| Crystal | Symmetry | Theory | Volume [Å³/atom] |
|---|---|---|---|
| Ni3PdRu2GeSi2 | Ama2, no. 40 | PET-OMat-S (machine-learned potential) | 12.7 |